Formula & Space group & Case & Theory & Remark & Result \\
\hline
Na₂BeSiO₄ & No. 14 & Pm on the Na site, site 4e at 0.0 0.21 0.11 & r²SCAN with HSE06 band edges & further charges may be stable & number of unpaired electrons outside 4f shells in charge state +2 0.00; number of unpaired electrons outside 4f shells in charge state +1 1 \\
ZnMnSiO₄(110) surface & No. 63 & outermost layer a half layer of Mn, subsurface 3 O & r²SCAN+U & - & mean in-plane tensile surface stress -1.4 N/m \\
Sr2YAlTe5 & Cmc21 & Li on Sr's site, site 4a at 0 0.12 0.36 & r²SCAN+rVV10 with HSE06 band edges & - & emission FWHM at 300 K for electron capture in charge state 0 0.37 eV \\
monoclinic ZrO2 & P21/c & interstitial O & HSE06 & - & metastable (+1/+2) charge transition level above the VBM 1.00 eV; metastable (+1/+2) charge transition level below the CBM 4.21 eV; metastable (0/+1) charge transition level above the VBM 0.95 eV; metastable donor ionization energy (0/+1) 4.26 eV; metastable acceptor ionization energy (−1/0) 2.93 eV; metastable (−1/0) charge transition level below the CBM 2.28 eV \\